Calculations on the reaction Zn(CH3)2(g) → ZnCH3* + CH3* (dissociative adsorption; ZnCH3 goes to the P atom and CH3 to the In atom) at two top atoms that surface each other across a trough (bare In and bare P) on bare InP(110) surface (A = 1.47 nm² per surface cell) with r²SCAN+rVV10 yield a transition-state interatomic distance of the Zn–P bond made in the reaction of 2.45 angstrom, a transition-state interatomic distance of the C–In bond made in the reaction of 2.41 angstrom, a R(Zn-C) in the transition-state geometry, bond broken of 2.11 angstrom and a ν_i(TS), lower bound of 203 cm^-1.